Simulation summary

Q: What does r2SCAN+U shifted to the HSE06 gap give for Ni₃OF₅ (P1)?
A: The refractive index at 589 nm (at 27° from c) is 1.71, the refractive index at 589 nm (at 46° from b) is 1.71 and the refractive index at 589 nm (at 53° from a) is 1.76.

Task: estimate the r2SCAN result for BaGa2Si2O8 (C2/c).
Answer: gap slope with pressure 45.3 meV/GPa, calculated gap slope with log volume -3.75 eV, calculated least direct gap slope with log volume -3.62 eV and hydrostatic bulk modulus 82.8 GPa

Task: estimate the r2SCAN result for InZnPt₂Ba (I4̄m2).
Answer: volume 22.6 Å³ per atom

Task: estimate the r2SCAN result for Al₈Rh₄Zr₃ (Fm3̄m).
Answer: volume 15.8 Å³ per atom